Simulation summary

We ran DD-PBE0 on HSE06 geometries on Ca on Hf's site next to a vacancy of O in monoclinic HfO2 (P21/c) (charge +1, spin 1/2, on the O site with 3 Hf at a mean 2.08 Å, about C1 symmetry, nucleus: Ca with 6 O at 2.20 to 2.32 Å, part of the defect, 2.26 Å from the atom with the most spin) (remark: this charge is never the stable one) and found that its eQV_zz/h for ⁴³Ca is -6.34 MHz and its Voronoi spin population of the atom is -0.001 electrons.